DFT results

rhombohedral potassium niobium oxide (R3m) ((112̄0) plane strained biaxially by +2.4%) was studied in DD-PBE0, where its calculated smallest direct gap equals 4.960 eV.
Within HSE06+BSE, BeAgVO₄ (I4̄) is found to have an Eb^exc of the direct-exciton ground state of 0.834 eV, a lowest bright exciton energy of 2.932 eV and a n(589 nm) with excitonic effects of 2.196.
Sc₂CrMn₂Fe (C2/m) was studied in r2SCAN (remark: doubtful), where its wavenumber of the lowest-lying optical phonon at the Brillouin zone centre (negative if imaginary) equals 126.4 cm^-1.
Within r2SCAN, HgSn₄S₅ (R3̄m) (lattice parameters set to PbSn₄S₅ values) (remark: without LO-TO splitting) is found to have a highest phonon wavenumber at q = 0 (without LO–TO splitting) of 212 cm^-1.
Within HSE06, CuAlW₂O₈ (C2/c) is found to have a crystallographic density Dx of 7.672 g/cm3, an average nearest-neighbor distance of 1.852 Å, a lattice constant a of 9.152 Å, a unit-cell edge length b of 11.35 Å, a cell parameter along the c axis of 4.884 Å and a cell angle beta (conventional cell) of 90.52 degrees.
In₃AlP₃Sb (Pmm2) was studied in PET-OMat-S+D3(BJ) (machine-learned potential) (remark: without LO-TO splitting), where its highest phonon wavenumber at q = 0 (without LO–TO splitting) equals 402 cm^-1.
Within PBEsol, ScAu₄Zn₃ (P4/mmm) is found to have a density of states N(E) averaged over approximately EF ± 0.2 eV of 0.336 states/eV per atom.
Within PBEsol, Li₄BaN₂ (I4₁/amd) is found to have a θD^el of 357.7 K.